Computed values

Task: estimate the DFT-PBEsol result for Ba₃Fe₂PbO₉ (P-3m1, no. 164).
Answer: atomic volume 13.1 A^3/atom

Task: estimate the DFT-PBEsol result for Sr3LaAg4 (R-3m).
Answer: calculated electronic band gap 0.00 eV

Q: What does DFT-r2SCAN give for Pd₂Co₃Ni₂ (R3m, no. 160)?
A: The ΔH_f is 0.09 eV/atom.

Q: What does rSCAN give for KPbTa₂O₆ (Fm-3m, no. 225) (+2% uniaxial strain parallel to [110])?
A: The DOS near E_F (about ±0.2 eV) is 0.239 states/eV per atom.

Task: estimate the DFT-PBEsol result for ScInAl₂N₄ (P3m1, no. 156) (-1% uniaxial strain parallel to [0001]).
Answer: lowest Γ-point phonon frequency excluding acoustic modes (imaginary reported as negative) 85.68 cm-1, average high-frequency dielectric constant 5.923 and n_∞ (orientational average) 2.434

Task: estimate the DFT-PBEsol result for NbCo₄Pt (F-43m, no. 216) ((001)-plane biaxial strain: -1.5%).
Answer: atomic volume 11.8 A^3/atom

Q: What does PET-MAD-S 1.6 (machine-learned potential) give for AsS₂ (P2₁, no. 4) (remark: doubtful: it includes the strain energy of another functional's geometry)?
A: The ΔH_f is -0.12 eV/atom.

Task: estimate the rev-vdW-DF2 result for SbB3N4 (Cm) (remark: without LO-TO splitting).
Answer: ω_max(Γ) 1371 cm-1